Computed values

hybrid DFT (HSE06) predicts that a Si dangling bond (backed by two O and one Si) near the interface of SiO2 on Si(001) (model 2) (0.9 Å into the amorphous SiO2 from interface 1, total charge 0, reaction: Si• + HF → Si-F + H) (remark: one path at one site in one model; the released atom ends up bonded, not free; an end point may not be fully relaxed; the path dips below its start; not checked against measurements) has an energy of the initial state relative to the neutral dangling bond alone and HF in the gas of -0.15 eV.